Crystal	Symmetry	Case	Theory	Remark	Result
orthorhombic MnAlF$_5$	Cmcm	point defect Fe$_{Mn}$, 1 in 6	PBEsol	-	substitution energy E$_{sub}$ 1.34 eV
tetragonal La$_2$RuPt$_3$P$_4$	P$\bar{4}$m2	-	PBEsol	-	density of states N(E) averaged over approximately E$_F$ ± 0.4 eV 0.450 states/eV per atom
TaRe3S4Te4	R3m	As substituting for Te (next to 3 Re), 1 in 16	r2SCAN+D3(BJ)-ATM	-	density of states N(E) averaged over approximately E$_F$ ± 0.4 eV 0.392 states/eV per atom
orthorhombic Ti$_2$Rh$_5$Si	Pbam	point defect Ta$_{Ti}$, 25% Ta	r²SCAN	-	density of states N(E) averaged over approximately E$_F$ ± 0.4 eV 0.327 states/eV per atom
orthorhombic InGeI$_3$ (110) surface	Cmcm	4.1 Å film	PBEsol	doubtful: the cell's symmetry or starting geometry may have kept it from a lower structure	VBM depth below vacuum 5.70 eV
tetragonal Sc$_5$PSe$_4$	I4/m	-	PET-OMAD-S (machine-learned potential)	-	frequency of the lowest Γ-point optical mode (negative values denote imaginary frequencies) 90.20 cm⁻¹
wolframite-type GaTaO$_4$	P2/c	-	HSE06	doubtful: it includes the strain energy of another functional's geometry	formation energy -2.56 eV per atom
orthorhombic NaCuF$_3$ (100) surface	Pnma	5.6 Å film	r2SCAN+D3(BJ)	-	largest local spin magnetic moment μ$_{spin}$ 0.771 Bohr magnetons